AgMg2AlTe4 (I-42m) by r2SCAN+rVV10 => E$_{form}$ -0.71 eV per atom
zinc-blende GeSi (F-43m) by DFT (r2SCAN) => E$_{form}$ 0.01 eV per atom
MgMnPd6 (I4mm) by DFT (r2SCAN) => E$_{form}$ -0.41 eV per atom
Ga$_3$CuHf$_2$ (No. 156) by DFT (r2SCAN) => E$_{form}$ -0.45 eV per atom
Pt (No. 225) by r2SCAN+rVV10 => E$_{form}$ 0.00 eV per atom
FeMo$_4$B$_3$ (No. 140) by DFT (r2SCAN) => E$_{form}$ -0.39 eV per atom
mullite-type Mn$_2$YO$_5$ by r2SCAN+U => E$_{form}$ -2.67 eV per atom
AuAgS (No. 11) by DFT (r2SCAN) => E$_{form}$ -0.10 eV per atom
CdAgO$_2$ (No. 2) by hybrid DFT (HSE06) => E$_{form}$ -0.45 eV per atom
Ir$_2$Ba$_3$O$_9$ (No. 167) by DFT (r2SCAN) => E$_{form}$ -1.91 eV per atom
Zn3BeTe4 (I-42m) by r2SCAN0 => E$_{form}$ -0.65 eV per atom
SnGaZnSb$_3$ (No. 122) by DFT (r2SCAN) => E$_{form}$ -0.15 eV per atom
Y2Ni4AlSi3 (P-4m2) by DFT-PBEsol => E$_{form}$ -0.87 eV per atom
MgGa2SnN4 (I-42m) by r2SCAN+rVV10 => E$_{form}$ -0.59 eV per atom
Ag$_4$Sr$_2$Ba (No. 71) by DFT (r2SCAN) => E$_{form}$ -0.28 eV per atom
InCd$_3$Au$_2$ (No. 26) by DFT (r2SCAN) => E$_{form}$ -0.19 eV per atom
Ni$_3$TlO$_6$ (No. 12) by DFT (r2SCAN) => E$_{form}$ -0.96 eV per atom
Cr$_2$Nb$_4$Si$_5$ (No. 72) by DFT (r2SCAN) => E$_{form}$ -0.53 eV per atom
CdBaSbP (No. 139) by r2SCAN+rVV10 => E$_{form}$ -0.78 eV per atom
Na2HgSnS4 (I-4) by HSEsol => E$_{form}$ -0.76 eV per atom
Bi$_4$Te$_5$S (No. 8) by rev-vdW-DF2 => E$_{form}$ -0.23 eV per atom
Ag2CdSnTe4 (I-42m) by hybrid DFT (HSE06) => E$_{form}$ -0.32 eV per atom
La3Sb2O (Pnma) by r2SCAN+rVV10 => E$_{form}$ -2.06 eV per atom
Ba5OS4 (I4) by hybrid DFT (HSE06) => E$_{form}$ -2.31 eV per atom